AlInN2 (space group R3m); r²SCAN; density 5.449 g/cm³; mean distance to the nearest neighbour 1.971 Å; lattice constant a 3.302 Å; lattice constant c 32.88 Å; mean distance from the N site to its 4 nearest neighbours 2.037 Å
C4HfMo2V (space group I4/mmm); r²SCAN; density 9.280 g/cm³; mean distance to the nearest neighbour 2.157 Å; lattice constant a 4.392 Å; lattice constant c 8.710 Å; mean distance from the Mo site to its 6 nearest neighbours 2.190 Å
Al3Ga4Sb7 (space group R3m); r²SCAN; density 4.939 g/cm³; mean distance to the nearest neighbour 2.661 Å; lattice constant a 4.351 Å; lattice constant c 74.56 Å; mean distance from the Sb site to its 4 nearest neighbours 2.664 Å
Zr4Ta4HgAu3 (space group I4mm); r²SCAN; density 13.38 g/cm³; mean distance to the nearest neighbour 2.872 Å; lattice constant a 4.921 Å; lattice constant c 19.26 Å; mean distance from the Hg site to its 14 nearest neighbours 3.130 Å
Cu3In3S5Se (space group P31m); GGA-PBEsol; density 5.025 g/cm³; mean distance to the nearest neighbour 2.335 Å; lattice constant a 6.769 Å; lattice constant c 6.449 Å; mean distance from the In site to its 4 nearest neighbours 2.522 Å
antiperovskite AlCGd3; GGA-PBEsol; density 7.331 g/cm³; mean distance to the nearest neighbour 2.638 Å; lattice constant a 4.873 Å; mean distance from the Gd site to its 2 nearest neighbours 2.436 Å
SrCdZn2Si2 (space group P-3m1); GGA-PBEsol; density 5.417 g/cm³; mean distance to the nearest neighbour 2.647 Å; lattice constant a 4.229 Å; lattice constant c 7.658 Å; mean distance from the Cd site to its 12 nearest neighbours 2.960 Å
AgF6S (space group Fm-3m); r²SCAN; density 3.095 g/cm³; mean distance to the nearest neighbour 1.811 Å; lattice constant a 8.168 Å; mean distance from the S site to its 6 nearest neighbours 1.734 Å
CsHSn (space group P21/m); HSE06; density 4.043 g/cm³; mean distance to the nearest neighbour 2.195 Å; lattice constant a 5.964 Å; lattice constant b 4.736 Å; lattice constant c 7.889 Å; β of the conventional cell 111.4 °
BaO6SrZr2 (space group P-6m2); HSE06; density 5.554 g/cm³; mean distance to the nearest neighbour 2.200 Å; lattice constant a 5.949 Å; lattice constant c 14.73 Å; mean distance from Ba to its 9 nearest neighbours 2.933 Å; mean distance from Sr to its 9 nearest neighbours 2.908 Å
NbWVC3 (space group Cm); r²SCAN; density 9.615 g/cm³; mean distance to the nearest neighbour 2.136 Å; lattice constant a 7.501 Å; lattice constant b 2.938 Å; lattice constant c 5.855 Å; β of the conventional cell 103.2 °
CdK2STe3Th (space group Pm); r²SCAN; density 4.804 g/cm³; mean distance to the nearest neighbour 2.842 Å; lattice constant a 7.544 Å; lattice constant b 4.689 Å; lattice constant c 8.371 Å; β of the conventional cell 102.1 °
BaScCu2Si2 (space group P-3m1); r²SCAN; density 5.046 g/cm³; mean distance to the nearest neighbour 2.660 Å; lattice constant a 4.216 Å; lattice constant c 7.815 Å; mean distance from the Sc site to its 12 nearest neighbours 2.793 Å
TiAuAg2 (space group I4/mmm); GGA-PBEsol; density 11.66 g/cm³; mean distance to the nearest neighbour 2.846 Å; lattice constant a 4.052 Å; lattice constant c 7.992 Å; mean distance from the Ti site to its 12 nearest neighbours 2.852 Å
Ge8Pb3Si (space group P1); r²SCAN; density 6.378 g/cm³; mean distance to the nearest neighbour 2.507 Å; lattice constant a 7.326 Å; lattice constant b 7.329 Å; lattice constant c 7.329 Å; mean distance from Pb to its 4 nearest neighbours 2.712 Å
HfOSc2 (space group Cmmm); r²SCAN; density 6.842 g/cm³; mean distance to the nearest neighbour 2.220 Å; lattice constant c 3.191 Å
In2AsPSe6Te2 (space group P1); GGA-PBEsol; density 5.046 g/cm³; mean distance to the nearest neighbour 2.407 Å; lattice constant a 6.486 Å; lattice constant b 6.792 Å; lattice constant c 8.144 Å; mean distance from the In site to its 4 nearest neighbours 2.675 Å
Mg2Al3InO8 (space group Cm); r²SCAN; density 4.757 g/cm³; mean distance to the nearest neighbour 1.928 Å; lattice constant a 9.434 Å; lattice constant b 2.846 Å; lattice constant c 9.682 Å; β of the conventional cell 90.81 °
L12 AlFe3; r²SCAN; density 6.680 g/cm³; mean distance to the nearest neighbour 2.576 Å; mean distance from Al to its 12 nearest neighbours 2.576 Å [expt.: AlFe3 (DO3, Fm-3m): density 6720 kg/m³ (nominal AlFe3, alloy listed with about 2.5 wt% Cr and 1 wt% Nb)]
HfMgNiZn (space group F-43m); r²SCAN; density 8.640 g/cm³; mean distance to the nearest neighbour 2.732 Å; lattice constant a 6.310 Å; mean distance from the Ni site to its 8 nearest neighbours 2.732 Å
GaInS5Te (space group P1); r²SCAN; density 3.517 g/cm³; mean distance to the nearest neighbour 2.308 Å; lattice constant b 6.702 Å; mean distance from In to its 4 nearest neighbours 2.501 Å
F8Ge2Ti (space group C2/m); rVV10; density 3.563 g/cm³; mean distance to the nearest neighbour 1.915 Å; lattice constant a 9.593 Å; lattice constant b 7.181 Å; lattice constant c 4.909 Å; β of the conventional cell 108.0 °
Rh7Sn (space group Fm-3m); r²SCAN; density 12.13 g/cm³; mean distance to the nearest neighbour 2.728 Å; lattice constant a 7.717 Å; mean distance from the Rh site to its 12 nearest neighbours 2.728 Å
CaCdHgF6 (space group Imm2); r²SCAN; density 6.346 g/cm³; mean distance to the nearest neighbour 2.349 Å; lattice constant a 3.855 Å; lattice constant b 5.468 Å; lattice constant c 11.60 Å; mean distance from the Cd site to its 8 nearest neighbours 2.345 Å